When MoSSe (C2/m) is calculated with r²SCAN+rVV10, the calculated minimum direct band gap is 1.473 eV. When the (11-20) face of ordered Mg0.5Zn0.5O (P3m1) (t_film = 9.8 Å) is calculated with HSE06@PBE, the E_vac − E_VBM is 7.24 eV. When a sheet of ordered BiSbSe0.5Te2.5 (C2/m) (number of layers: 2) is calculated with PBE+D3(BJ), the mean NN distance is 3.017 Å, the out-of-plane distance between the outermost atoms is 17.43 Å and the average interlayer spacing is 10.02 Å. We ran HSEsol on Ag4SO (P-43m) (remark: doubtful: it includes the strain energy of another functional's geometry) and found that its E_mix (ref. Ag2O and Ag2S, both Pn-3m) is -17.08 meV per atom.